DFT results

LiYS2 (space group R-3m) by r2SCAN+rVV10 → total magnetic moment per atom 0.00 Bohr magnetons per atom
NbRh6Si4 (space group P-6m2) by r2SCAN → total magnetic moment per atom 0.00 Bohr magnetons per atom
Ba2AcNb7O17 (space group P2/m) by r2SCAN → total magnetic moment per atom 0.00 Bohr magnetons per atom
Sr3Pb5TeBr14 (space group Imm2) by HSE06+D3 → total magnetic moment per atom 0.00 Bohr magnetons per atom
calcium metagermanate perovskite (space group Pnma) by r2SCAN → total magnetic moment per atom 0.00 Bohr magnetons per atom
KBaInBr4 (space group I212121) by r2SCAN+rVV10 → total magnetic moment per atom 0.00 Bohr magnetons per atom
BiSbTe3 (space group R3m) by HSE06+D3 → total magnetic moment per atom 0.00 Bohr magnetons per atom
LiGaSn2 (space group Imma) by r2SCAN+rVV10 → total magnetic moment per atom 0.00 Bohr magnetons per atom
ErCCl (space group C2/m) by r2SCAN+rVV10 (remark: 4f moments left out) → total magnetic moment per atom 0.00 Bohr magnetons per atom
LiSn2As2 (space group R-3m) by r2SCAN+rVV10 → total magnetic moment per atom 0.00 Bohr magnetons per atom
Bi2B3N3Te4 (space group P321) by r2SCAN+D4 → total magnetic moment per atom 0.00 Bohr magnetons per atom
PdAsS (space group Pnma) by r2SCAN → total magnetic moment per atom 0.00 Bohr magnetons per atom
Li3ScSb2 (space group P-3m1) by r2SCAN → total magnetic moment per atom 0.00 Bohr magnetons per atom
BCBF (space group P-62m) by r2SCAN → total magnetic moment per atom 0.00 Bohr magnetons per atom
NaOH·2H2O (space group Amm2) by r2SCAN+rVV10 → total magnetic moment per atom 0.00 Bohr magnetons per atom
BaMgSbBr (space group P-3m1) by r2SCAN+rVV10 → total magnetic moment per atom 0.00 Bohr magnetons per atom
LiMoAlSi (space group P4/nmm) by PBEsol → total magnetic moment per atom 0.00 Bohr magnetons per atom
Na2PdAs (space group Cmcm) by r2SCAN+rVV10 → total magnetic moment per atom 0.00 Bohr magnetons per atom
NiCuBe3Zn (space group R3m) by r2SCAN → total magnetic moment per atom 0.00 Bohr magnetons per atom
La3Zn (space group Pm-3m) by r2SCAN → total magnetic moment per atom 0.00 Bohr magnetons per atom
A15 Nb3Ga (space group Pm-3n) by r2SCAN → total magnetic moment per atom 0.00 Bohr magnetons per atom
potassium hydrosulfide (space group R3m) by r2SCAN+rVV10 → total magnetic moment per atom 0.00 Bohr magnetons per atom
MgCdIn (space group P4mm) by r2SCAN → total magnetic moment per atom 0.00 Bohr magnetons per atom
LiGe2As3 (space group Cc) by r2SCAN → total magnetic moment per atom 0.00 Bohr magnetons per atom